{"formula": "TbReCo intermetallic", "sg": "No. 74", "xc": "r²SCAN", "G-modulus [GPa]": 53, "Young's modulus (Y) [GPa]": 141}
{"formula": "Mo3GeSi5", "sg": "No. 42", "case": "spin-orbit: if heavy", "xc": "r²SCAN", "r2SCAN resistivity of a square wire of width 8 nm at 300 K, including any spin-orbit correction [μΩ cm]": 28.9}
{"formula": "lanthanum gallium hafnium oxide (La3Ga5HfO14)", "sg": "No. 150", "case": "temperature: 300", "xc": "Boltzmann equation in the hybrid HSE06", "orientationally averaged κ_ph at T = 300 K from the BTE with HSE06 force constants [W/(m·K)]": 1.03, "lattice thermal conductivity along the least conductive direction at 300 K (BTE, HSE06) [W/(m·K)]": 0.94, "highest-to-lowest directional ratio of lattice thermal conductivity κ_l at 300 K obtained by solving the BTE with HSE06": 1.27, "mean phonon Γ/ω (HSE06, 300 K) [%]": 6.4, "proportion of lattice thermal conductivity due to interband phonon tunnelling at 300 K (Boltzmann transport, HSE06) [%]": 57.52}
{"formula": "8H-SiC (20-21)", "xc": "r²SCAN", "remark": "may be polar", "surface energy [J/m²]": 3.2, "measured": "SiC (hexagonal, P63mc): mean surface energy 3 J/m²"}
{"formula": "GaBeBO4", "sg": "No. 82", "xc": "HSE", "calculated band gap [eV]": 6.4}
{"formula": "MgRh2Sn4 intermetallic", "sg": "No. 166", "xc": "GGA-PBEsol", "magnetic moment per atom [μB/atom]": 0.0}
{"formula": "barium mercury tantalum oxide (Ba2HgTaO6)", "sg": "No. 225", "xc": "r²SCAN", "charge-current spin polarization P_j (majority spin positive) [%]": 0.00, "smallest principal plasma frequency [eV]": 3.33, "highest Drude plasma frequency along any direction [eV]": 3.33, "ρ_0λ [10⁻¹⁶ Ω m²]": 20.8, "resistivity–mean free path product along the most favorable axis [10⁻¹⁶ Ω m²]": 20.8, "ρλ along the worst axis [10⁻¹⁶ Ω m²]": 20.8}
{"formula": "ZnGeP2", "sg": "No. 33", "case": "temperature: 300", "xc": "r²SCAN", "κ_L along c at 300 K (r2SCAN-BTE) [W/(m·K)]": 38.57, "lattice thermal conductivity enhancement on isotopic purification at 300 K (r2SCAN) [%]": 7.6, "measured": "ZnGeP2 (chalcopyrite, I-42d): thermal conductivity 36 W/(m K) (single crystal, along c)"}
{"formula": "GaMgTeI2", "sg": "No. 160", "xc": "r2SCAN+rVV10", "magnetic moment per atom [μB/atom]": 0.0}
{"formula": "LaOSe", "sg": "No. 14", "xc": "r²SCAN", "G-modulus [GPa]": 32, "Young's modulus (Y) [GPa]": 84}
{"formula": "Cu3Na3SeS2", "sg": "No. 59", "xc": "HSE", "calculated band gap [eV]": 1.5}
{"formula": "BiSr8Sb3Se2 (100)", "sg": "No. 5", "xc": "r2SCAN+rVV10", "surface energy [J/m²]": 0.6}
{"formula": "Pd2Au3 intermetallic", "sg": "No. 12", "case": "spin-orbit: if heavy", "xc": "the Boltzmann equation for a metal (r2SCAN, scaled by Ziman's formula, with PBEsol's spin-orbit correction)", "resistivity due to phonon scattering at 77 K, calculated with Ziman's formula [μΩ cm]": 0.55}
{"formula": "rhodium palladium silicide (Rh2PdSi)", "sg": "No. 62", "xc": "r²SCAN", "mean atomic volume [Å³/atom]": 14}
{"formula": "Zr4Ni4GaGe2As", "sg": "I-42m", "xc": "r²SCAN", "incompressibility [GPa]": 147}
{"formula": "magnesium hafnium sulfide (Mg6HfS8)", "sg": "No. 225", "xc": "HSE", "calculated direct band gap [eV]": 3.40, "theoretical density [g/cm^3]": 3.41, "decomposition energy (negative if stable) [meV/atom]": 11}
{"formula": "2H-InSe", "sg": "No. 194", "xc": "phonons at Γ and the response to a field (r2SCAN+rVV10)", "static dielectric constant used in AMSET": 9.5, "ħω_po [meV]": 26}
{"formula": "RbLi2I2Br", "sg": "Pnma", "xc": "r²SCAN", "ion-clamped dielectric constant (r²SCAN)": 2.90}
{"formula": "V2CO", "sg": "No. 166", "xc": "HSE", "calculated band gap [eV]": 0.1}
{"formula": "RbNa2ScP2O8", "sg": "No. 164", "xc": "r²SCAN", "remark": "without LO-TO splitting", "maximum zone-center phonon frequency (no LO-TO splitting) [1/cm]": 1197}
{"formula": "LuSc3Ir4 intermetallic", "sg": "No. 229", "xc": "r²SCAN", "lowest principal value of ρ_e-ph at 300 K from the r2SCAN functional [μΩ cm]": 3.42, "resistivity anisotropy ρ_max/ρ_min (r2SCAN)": 1.00, "phonon contribution to the resistivity at 77 K (Ziman formula, r2SCAN meta-GGA) [μΩ cm]": 0.56, "r2SCAN relative temperature coefficient of the electron-phonon resistivity, d(ln ρ)/dT, at 300 K [% per K]": 0.365, "electron mean free time in the Drude model at 300 K [fs]": 105.9, "plasma energy ħω_p (r2SCAN) [eV]": 3.67}
{"formula": "Ca6CBi2O (110)", "sg": "No. 225", "xc": "r²SCAN", "surface energy [J/m²]": 0.8}
{"formula": "manganese aluminum silicide (Mn4AlSi3)", "sg": "No. 146", "xc": "r²SCAN", "formation energy [eV atom⁻¹]": -0.3}
{"formula": "TaCo4Ga3", "sg": "I4/mmm", "xc": "r²SCAN", "mean atomic volume [Å³/atom]": 12}